First-principles data

Calculations on ordered Mg₀.₅Zn₀.₅S [I4̄2d, #122] with r2SCAN+D4 yield a volume of 20.9 Å³ per atom. Calculations on a (112̄0) slab of Zn₂TlCsSb₂ [P3̄m1, #164] (9.0-Å-thick slab) with hybrid DFT (HSE06) yield a surface energy of 0.33 J/m². With optB88-vdW, we obtain for a (001) slab of Ti₂As [I4/mmm, #139] (7.0-Å-thick slab) a work function of 3.04 eV. With DFT (PBEsol), we obtain for Cd₃LiRbO₄ [Cm, #8] a formation energy of -1.24 eV per atom. Calculations on CoLiRb₂Cl₆ [P3̄m1, #164] with vdW-DF3-opt2 (remark: doubtful) yield a hole mass (harmonic mean over directions) of 4.927 m_e. Calculations on the neutral Va_Pt defect (5-fold site) in Sn₄AgPt₃La₂ [P4̄m2, #115] (30-atom supercell, referenced to the pure elements) with PET-OMAD-S (machine-learned potential) yield a formation energy of 1.41 eV. With SevenNet-l3i5 (machine-learned potential), we obtain for Sn5Ge2Si5 [Pm] a shear modulus (Hill average) of 22.98 GPa, a Young's modulus (Hill average) of 60.84 GPa, a Poisson's ratio (Hill average) of 0.324 and a Vickers hardness (empirical estimate) of 3.469 GPa. Calculations on the neutral Va_Br defect in Ca₂BaBr₆ [P3̄1m, #162] (supercell size: 27 atoms) with DFT (r2SCAN) yield a net spin moment of the cell of 1 μB and a largest spin moment on one atom of 0.072 μB.